Ni-substituting W at the [001] symmetric tilt Σ5 (310) grain boundary in CsCl-type NiAl, areal solute density 1/0.78 nm⁻²
functional: RPBE
remark: not checked against measurements
segregation energy at the most stable site, relative to a substitutional site in bulk NiAl (negative = favorable segregation): -1.17 eV